Crystal, Space group, Theory, Result
Nb3SI4Cl3, P3m1, r²SCAN+rVV10, number of electrons in occupied 3p states per Cl atom 5.2; occupied Cl 3p band center relative to the valence band maximum -4.65 eV
AlAu4Ti, Cmmm, r²SCAN, number of electrons in occupied 3d states per Ti atom 2.9; mean energy of the filled titanium 3d states measured from the Fermi level -2.61 eV; number of electrons in occupied 5d states per Au atom 9.6; mean energy of the filled gold 5d states measured from the Fermi level -5.55 eV; number of electrons in occupied 3p states per Al atom 2.6; mean energy of the filled aluminum 3p states measured from the Fermi level -4.76 eV
C9H21Bi, Pc, r²SCAN+rVV10, number of electrons in occupied 1s states per H atom 0.7; occupied H 1s band center relative to the valence band maximum -4.87 eV
NiMnAs4, P2/m, r²SCAN, number of electrons in occupied 3d states per Mn atom 5.6; mean energy of the filled manganese 3d states measured from the Fermi level -3.07 eV; number of electrons in occupied 3d states per Ni atom 8.7; mean energy of the filled nickel 3d states measured from the Fermi level -2.80 eV; number of electrons in occupied 4s states per As atom 1.7; mean energy of the filled arsenic 4s states measured from the Fermi level -11.17 eV
HfY2Rb3S6, C2/m, r²SCAN+rVV10, number of electrons in occupied 4p states per Rb atom 6.0; mean energy of the filled rubidium 4p states measured from the Fermi level -12.97 eV; number of electrons in occupied 4d states per Y atom 1.9; number of electrons in occupied 5d states per Hf atom 2.6; number of electrons in occupied 3p states per S atom 4.9; mean energy of the filled sulfur 3p states measured from the Fermi level -4.42 eV
Ag2CuPdF6, P21/c, r²SCAN+U, number of electrons in occupied 2p states per F atom 5.7; occupied F 2p band center relative to the valence band maximum -4.13 eV
SnPdHo, Pnma, r²SCAN, number of electrons in occupied 5p states per Sn atom 3.0; mean energy of the filled tin 5p states measured from the Fermi level -2.69 eV
AcTl2NaBr6, P2_1/c, r²SCAN+rVV10, number of electrons in occupied 4p states per Br atom 5.4; occupied Br 4p band center relative to the valence band maximum -1.44 eV